First-principles data

Compound  Symmetry  System  Functional  Result
Zn2TlRbP2  P-3m1  -  LDA  bulk modulus K 50 GPa
In2AgAu  P3m1  P = 4 GPa  TPSS  calculated bandgap 0.00 eV